DFT results

At the hybrid DFT (HSE06) level, InAuTi<sub>4</sub>C<sub>2</sub> in P-6m2 shows a density of states within about 0.2 eV of the Fermi level of 0.551 states/eV per atom.
According to DFT-LDA, a 2D sheet of NiCo<sub>3</sub>O<sub>8</sub> in R-3m (1-layer slab) has a density of states within about 0.2 eV of the Fermi level of 0.695 states/eV per atom, a spin polarisation near the Fermi level of -70.07 % and a largest spin moment on one atom of 0.755 μB.
At the BLYP level, the (11-20) Rh<sub>2</sub>Ru surface in P-3m1 (5.3 Å slab) (remark: doubtful) shows a density of states within about 0.2 eV of the Fermi level of 1.756 states/eV per atom.
According to HISS, the (11-20) InSc<sub>2</sub>Se surface in R-3m (5.4 Å slab) has a density of states within about 0.2 eV of the Fermi level of 0.520 states/eV per atom.
At the DFT (PBEsol) level, the (100) BiBa<sub>2</sub> surface in I4/mmm (5.2 Å slab) shows a density of states within about 0.2 eV of the Fermi level of 1.621 states/eV per atom.
At the optB86b-vdW level, the (100) surface of Mg6RhAg in I4/mmm (11.4 Å film) shows a density of states within about 0.2 eV of the Fermi level of 0.436 states/eV per atom.
According to hybrid DFT (HSE06), the (10-10) Ga<sub>3</sub>NiSc<sub>3</sub>Ge<sub>2</sub> surface in P-62m (22.9 Å slab) has a density of states within about 0.2 eV of the Fermi level of 0.324 states/eV per atom.
At the DFT (PBEsol) level, the (11-20) SnZnYb surface in P6<sub>3</sub>mc (9.2 Å slab) (remark: doubtful) shows a density of states within about 0.2 eV of the Fermi level of 2.252 states/eV per atom.